| Crystal | Space group | Method | Result |
|---|---|---|---|
| ScCrAs2 | R-3m | r2SCAN | volume 18.5 Å³/atom |
| YbCu2 | P63/mmc | r2SCAN | elastic constant (C11) 123 GPa; elastic constant (C12) 64.5 GPa; elastic constant (C13) 61.3 GPa; elastic constant (C33) 148 GPa; elastic constant (C44) 38.6 GPa |